DFT results

formula  case  method  remark  interatomic distance between bonded Cl atoms [Å]  Cl–O bond length to the surface [Å]  Cl–Hf bond length to the surface [Å]  vertical offset Δz from the highest non-H atom of the pre-adsorption surface [Å]
pristine (001) facet of m-HfO₂  Cl atom (bonded to Cl, and to O and Hf of the surface) of intact adsorbed Cl2, adsorbate coverage of 0.95 per nm²  r2SCAN+rVV10  the surface is metastable, as it has a lower form; partly dissociated, with a bond stretched by over 18%; at best metastable, as a reacted form is lower; a bond of the surface opens  2.39  1.89  2.92  1.1